Computed values

## non-crystalline In-Ga oxide of metal composition In:Ga = 2:1, Ga atom (bonded to 4 O at 1.83 to 1.87 Å), pristine structure from quench run 8
LAK on r²SCAN geometries results
remark: such values missed their lab check; a learned potential made the glass
gallium-71 quadrupolar coupling C_Q: 14.8 MHz

## ZrSiO₄ (zirconium(IV) silicate) (space group I4₁/amd, no. 141), substitutional boron impurity at the oxygen site, each chemical potential set to the energy per atom of the pure element
rev-vdW-DF2 with HSE06 band edges results
remark: not checked against measurements
defect formation energy at mid-gap: 7.26 eV
thermodynamically stable charge state at E_F = E_VBM + E_g/2: 3 e

## β-Si₃N₄(0001) surface with 6.0 NH₂/nm² and 6.0 NH/nm², reaction N-H* + AlH3(NMe3) → N-AlH2(NMe3)* + H2 (first ligand exchange), simulation cell of area 1.50 nm²
transition-state theory on HSE06-D3(BJ)//r²SCAN+rVV10 with a CCSD(T) cluster correction results
remark: r2SCAN+rVV10 missed its lab check on barriers
log10 of the rate constant (s⁻¹) for reaction from the adsorbed state at 100 °C: -2.4
log10 of the rate constant (s⁻¹) for reaction from the adsorbed state at 200 °C: 0.8
log10 of the rate constant (s⁻¹) for reaction from the adsorbed state at 300 °C: 2.9
log10 of the rate constant (s⁻¹) for reaction from the adsorbed state at 400 °C: 4.4

## cubic diindium trioxide, pair made of a substitutional hafnium impurity at the indium site and a missing indium atom, ground-state structure at each charge state q
HSE results
remark: not checked against measurements
lowest diagonal component of the elastic dipole tensor in its principal axes, for charge state -2 and a Fermi level at the valence band edge (positive if it swells the crystal): 3.0 eV
median eigenvalue of P_ij for q = -2 and E_F = E_v (positive = lattice expansion): 4.7 eV
largest elastic dipole eigenvalue at charge -2, Fermi energy at the valence-band maximum (positive if the lattice expands): 8.9 eV

## single Hf atom on free-standing monolayer 1H-MoSe₂ with a V_MoSe6 vacancy complex (one Mo and its six Se neighbours missing)
rev-vdW-DF2 on r²SCAN+rVV10 geometries results
remark: not checked against measurements; the empty opening is metastable; leaving the opening costs more
penetration barrier through the sheet from the most stable site: 0.45 eV

## a Ga vacancy near the interface of pseudomorphic Al0.5Ga0.5N on GaN(0001), 6.2 Å into the GaN from interface 1, the Ga face, (0001), of GaN against Al0.5Ga0.5N, at a site bonded to 4 N
HSE results
remark: one site in one model; this method missed its lab check
isotropic part of the 14N hyperfine tensor at the atom with the largest spin, charge state -1: 18.8 MHz

## β-Ga2O3 (space group C2/m), Ge on Ga's site next to interstitial O, charge 0, spin 1/2, on the Ga site with 4 O at a mean 1.84 Å, about C1 symmetry, nucleus: O with 3 Ga at 1.86 to 1.95 Å and 1 O at 2.00 Å, 2.0 Å from the atom with the most spin
HSE results
remark: this charge is never the stable one
¹⁷O A-tensor eigenvalue of smallest magnitude: -28.2 MHz
intermediate-magnitude principal value of the ¹⁷O hyperfine tensor: -28.5 MHz
¹⁷O HFC principal value A_ii (greatest in magnitude): -197 MHz
core spin-polarisation contribution to A_iso(¹⁷O): 48.1 MHz

## tetragonal Hf₀.₅Zr₀.₅O₂:Sr,Ta (P42/nmc, 3.12% Sr and 6.25% Ta relative to all cations), fully relaxed Zr₁₅Hf₁₄Ta₂SrO₆₄ supercell, one special quasi-random structure
r²SCAN+rVV10 results
remark: the tetragonal cell is distorted, and is tetragonal only on average
effective coordination number of Sr: 7.9
average bond length l_av of Sr: 2.434 Å
effective coordination number of O: 3.3
average bond length l_av of O: 2.138 Å

## fluorinated (001) surface of monoclinic HfO₂ with a bridging F coverage of 7.6 nm⁻², surface Hf atom (bonded to 4 O and 2 F, and to O of the adsorbate; 1.0 Å below the adsorbate-free surface's top heavy atom) beside intact adsorbed RuO4, θ = 0.95 nm⁻²
HSE06 ΔSCF on r²SCAN+rVV10 geometries results
remark: its lab check passed, but had no case like this; one of several forms of this termination; the surface is metastable, as it has a lower form; less sure for a transition metal in a compound
Hf 4f7/2 binding energy shift relative to the substrate peak: 0.15 eV

## non-crystalline Ga-Zn oxide of metal composition Ga:Zn = 2:1, Ga atom (bonded to 4 O; to 5 O without the defect; 2.37 Å from the defect) at an O vacancy (charge +2; the missing O was bonded to 3 Ga; nearest metals Ga at 2.3 Å, Ga at 2.4 Å, Ga at 2.7 Å, Zn at 2.9 Å and Ga at 3.1 Å)
r²SCAN results
remark: such values missed their lab check; a learned potential made the glass; includes a lasting rearrangement of the glass
gallium-71 quadrupolar coupling C_Q: 13.5 MHz
EFG tensor asymmetry: 0.89

## a single Mg adatom at an A step (with a square microfacet) of Zn(0001)
transition-state theory on PBEsol with r²SCAN+rVV10's prefactor results
remark: the same calculation in r2SCAN+rVV10 missed its lab check on barriers
jump rate per path parallel to the step at its foot, 25 °C: 1.1e+11 s⁻¹

## uncoated GaN(10-10) substrate, ordered monolayer of the alcohol C4H10O (R-OH → RO* + H*, R = butyl, H* on a surface anion)
optB88-vdW on rev-vdW-DF2 geometries results
remark: this kind of calculation missed its lab check
optimal packing density among 2.43, 3.04 and 4.06 (lowest energy per molecule): 3.04 molecules/nm²

## Er-substituted polar orthorhombic HfO₂ with Er on 6.25% of cation sites and 1.56% of the O sites vacant to compensate it, (001) film, -2% biaxial strain, one Hf₃₀Er₂O₆₃ SQS, lowest-barrier unconstrained switching path found, 32 f.u.
r²SCAN+rVV10 results
remark: not checked against measurements; the path passes a structure below both polar states
polarization reversal barrier: 30.0 meV per formula unit

## 4H-carborundum (space group P6₃mc, no. 186), substitutional ruthenium impurity at the silicon site, 4H polytype, charge -1, spin 1/2, on the hexagonal site of Si, about Cs symmetry, nucleus: Ru with 4 C at 2.00 to 2.07 Å, part of the defect and with the most spin
DD-PBE0 on HSE06 geometries results
remark: not checked against measurements
quadrupolar coupling constant of ruthenium-101: -223 MHz

## gaseous AlMe2(CH2tBu), name: dimethyl(neopentyl)aluminium
binary-encounter-Bethe (BEB) theory on G0W0 levels//ωB97X-D3(BJ) results
remark: not checked against measurements
total cross section for ionization by electron impact at 10 eV: 0.0829 Å²
total cross section for ionization by electron impact at 12 eV: 0.803 Å²
total cross section for ionization by electron impact at 15 eV: 3.48 Å²
total cross section for ionization by electron impact at 20 eV: 9.48 Å²
total cross section for ionization by electron impact at 30 eV: 17.7 Å²
total cross section for ionization by electron impact at 50 eV: 23.9 Å²

## Si(111), with one H on each top Si atom, then modified (added HF: 5.2 per nm²), recoil ejection of H from the surface, kick along the outward normal to the H atom, which has 1 H-Si bond to the surface and lies 1.44 Å below the highest atom, 1.15 nm² cell at 0 K
HSE06 on r²SCAN geometries results
remark: the same calculation in r2SCAN missed its lab check on differences between elements' cohesive energies
single-point removal energy of neutral H with no geometry optimization: 3.70 eV

## non-crystalline Ga-Zn oxide of metal composition Ga:Zn = 1:1, O atom (bonded to 3 Ga; 3.62 Å from the defect) at interstitial H (charge +1; as a hydroxyl; nearest metals Ga at 2.4 Å, Zn at 2.4 Å, Ga at 3.0 Å, Zn at 3.1 Å and Zn at 3.5 Å)
r²SCAN results
remark: such values missed their lab check; a learned potential made the glass
electric quadrupole coupling constant C_Q of the O-17 nucleus: 4.18 MHz
EFG tensor asymmetry: 0.17

## reaction [Ba(H₂O)₉]²⁺ + C₆H₅O₇³⁻ ⇌ [Ba(C₆H₅O₇)(H₂O)₅]⁻ + 4 H₂O in aqueous solution, ligand, in any protonation state: citrate
r²SCAN-D4/SMD//B3LYP-D4 with no outer waters results
remark: the same calculation in ωB97M-V/SMD missed its lab check; the method's mean absolute error on like measurements is 10.1 log units
log10 of the stability constant at 25 °C: 12.1

## non-crystalline In-Ga oxide of metal composition In:Ga = 1:1, O atom (bonded to 2 In and 1 Ga; 3.86 Å from the defect) at an O vacancy holding one H (charge -1; as H on metal; the missing O was bonded to 3 In and 1 Ga; nearest metals Ga at 1.7 Å, In at 2.0 Å, In at 2.4 Å, In at 2.7 Å and In at 2.9 Å)
r²SCAN results
remark: such values missed their lab check; a learned potential made the glass; the structure isn't a minimum in HSE06; it may ionize in a larger cell; metals trap two of the electrons, and in HSE06 such forms are almost never as stable as charge +1
electric quadrupole coupling constant C_Q of the O-17 nucleus: 4.65 MHz
EFG tensor asymmetry: 0.32

## interstitial C near the interface of nitrided SiO2 on 4H-SiC(11-20), 5.3 Å into the amorphous SiO2 from interface 2, bonded to 1 O + 1 Si at charge +2, bonded to 1 O + 2 Si at charge -1
r²SCAN results
remark: one site in one model; includes a wider rearrangement of the stack; the same calculation in HSE06 missed its lab check
effective correlation energy U (negative for negative-U behavior), charge state +1: 0.22 eV
effective correlation energy U (negative for negative-U behavior), charge state 0: 3.01 eV

## gaseous PO2Br, name: bromodioxophosphorus
binary-encounter-Bethe (BEB) theory on G0W0 levels//ωB97X-D3(BJ) results
remark: not checked against measurements
Maxwell-averaged electron ionisation rate coefficient ⟨σv⟩ at T_e = 2 eV: 9.2e-17 m³/s
Maxwell-averaged electron ionisation rate coefficient ⟨σv⟩ at T_e = 3 eV: 1.1e-15 m³/s
Maxwell-averaged electron ionisation rate coefficient ⟨σv⟩ at T_e = 5 eV: 8.9e-15 m³/s
Maxwell-averaged electron ionisation rate coefficient ⟨σv⟩ at T_e = 10 eV: 5.4e-14 m³/s

## α-AlF₃ (11-20) surface, reaction Al(HCOO)3* → Al vacancy + Al(HCOO)3(g) at a top Al atom (originally bonded to 5 F), cell area 1.39 nm²
RPBE//r²SCAN+rVV10 results
remark: not checked against measurements; a state may be metastable
E_des(etch product): 2.95 eV

## GaSb (gallium(III) antimonide) (space group F-43m, no. 216), under uniaxial tension along [221], all other stress components relaxed
GGA-PBEsol results
remark: the same calculation in r2SCAN missed its lab check
theoretical tensile strength, taken at the first true-stress peak: 8.93 GPa

## thermal ALD of ZrAl3 on Al-terminated D023-ZrAl3(110) from Zr(N(CH3)2)3Cp, then AlI3, then H2, doses: 10 Pa for 2 s then 100 Pa for 10 s then 100 Pa for 10 s, with 5 s purges
a mean-field microkinetic model on rev-vdW-DF2 (worse than guessing on published processes) results
remark: this model missed its lab check; the model has no sink for the precursor's carbon, so any that stays limits growth; saturation is unsure, as dense layers rebuild the surface; no growth of ZrAl3, with solid ZrC favoured; that may be false, as this functional puts deposition too far uphill
net number of Al atoms deposited per unit area per cycle at 100 °C: -0.0095 atoms/nm²
net number of Zr atoms deposited per unit area per cycle at 100 °C: 0.00 atoms/nm²